m-ZrO₂ (space group P21/c) with substitutional La at 6.25% and Ce at 3.12% of cation sites plus charge-compensating vacancies at 1.56% of O sites, stress-free, one quasi-random Zr29La2CeO63 cell by LDA (remark: not checked against measurements) -> shortest cell edge in the pseudocubic setting 5.119 Å, intermediate pseudocubic lattice parameter 5.223 Å, max(a_pc, b_pc, c_pc) 5.245 Å
P21/c monoclinic phase of Hf₀.₅Zr₀.₅O₂ with Ga dopants on 6.25% of cation sites and Ta co-dopants on 6.25%, stress-free, one quasi-random Hf14Zr14Ga2Ta2O64 cell by PBEsol (remark: not checked against measurements) -> shortest cell edge in the pseudocubic setting 5.092 Å, intermediate pseudocubic lattice parameter 5.154 Å, max(a_pc, b_pc, c_pc) 5.286 Å